First-principles data

formula, space group, case, functional, remark, energy relative to the R-3m structure [meV/atom]
cubic ordered Si₀.₅Sn₀.₅, "Fm3̄m, no. 225", -, GFN1-xTB (tight binding), -, -85.25
monoclinic In₂Te₃, "C2/m, no. 12", -, PET-OMat-S (machine-learned potential), doubtful: it includes the strain energy of another functional's geometry, 22.71
Mg3ZnO4, P4/mmm, -, r2SCAN, -, -1.48
SiGe, P63/mmc, -, SevenNet-0 (machine-learned potential), doubtful: it relaxed to a cell whose proportions differ from the given one's by over 8%, 292.2
cubic PtTe, "Fm3̄m, no. 225", -, PET-OMAD-S (machine-learned potential), doubtful: it includes the strain energy of another functional's geometry, 174.0
hexagonal TiS, "P6̄m2, no. 187", -, MACE-MPA-0 (machine-learned potential), -, -64.57
HfZrSe4, P21/c, -, LDA, doubtful: it includes the strain energy of another functional's geometry, -131.2
graphite (C), "P6₃/mmc, no. 194", -, non-SCC DFTB+LJ (tight binding), doubtful: it includes the strain energy of another functional's geometry, -3.31
L12 AuAg3, Pm-3m, -, EAM (force field), -, 17.05
tetragonal NaBiS₂, "P4/mmm, no. 123", -, LDA (VWN), doubtful: it includes the strain energy of another functional's geometry, 74.87
rhombohedral MgS₂, "R3̄m, no. 166", relaxed from C2/m, LDA (VWN), doubtful: it includes the strain energy of another functional's geometry, 0.01
CsCl-type CoFe, -, -, PBEsol, doubtful: it includes the strain energy of another functional's geometry, -117.3
monoclinic HfNbO₄, "P2₁/c, no. 14", -, r2SCAN, -, -79.26
alpha-ScHO2, Pnma, -, MACE-MPA-0+D3(BJ) (machine-learned potential), -, -55.15
MgO, F-43m, -, PBEsol, -, 89.97
1T-WS2, P-3m1, -, PET-MAD-S 1.6 (machine-learned potential), doubtful: it includes the strain energy of another functional's geometry, -9.32
tetragonal CdCl₂, "P4̄m2, no. 115", -, PBE+D3, doubtful: it includes the strain energy of another functional's geometry, 63.26
O2-LiCoO₂, "P6₃mc, no. 186", -, MACE-MPA-0 (machine-learned potential), -, 11.74
CdI2-type FeCl₂, -, "1T-type starting structure, octahedral coordination", PBEsol, doubtful: it includes the strain energy of another functional's geometry, 0.42
AgCoO2, P63mc, -, BLYP, -, 4.59
LaOF, F-43m, -, BLYP, -, 52.03
bcc Mg, -, -, PET-OMat-S (machine-learned potential), -, 22.04
rhombohedral ordered CdSe₀.₅Te₀.₅, "R3m, no. 160", -, MACE-MPA-0 (machine-learned potential), -, -164.5
4H-SiC, -, -, GFN1-xTB (tight binding), -, -588.1